Computed values

monoclinic zirconia (P2₁/c), (Ge(Zr) + N(O)) complex, charge +1, on the O site with 3 Zr at 2.05 to 2.16 Å, atom: Ge with 4 O at 1.79 to 1.98 Å and 1 N at 1.88 Å, part of the defect; PBEsol ΔSCF on r2SCAN geometries (remark: such values missed their lab check); Ge 2p BE shift referenced to the germanium-on-zirconium defect with charge 0: -0.02 eV
pseudomorphic Si0.5Ge0.5 on Si(001), Ge atom (bonded to 2 Si at 2.42 Å and 1 Ge at 2.52 Å; 2.1 Å from the defect's centre; 0.8 Å into the Si0.5Ge0.5 from the interface) at a Ge vacancy (charge -1; spin moment 1 μB; 2.1 Å into the Si0.5Ge0.5 from the interface) in a stack; HSE06 ΔSCF (remark: atoms' shifts narrowly missed their lab check; one small model of the interface; the mean of any spin-split line); Ge 2p core-level shift relative to the same atom in the defect-free structure: -0.83 eV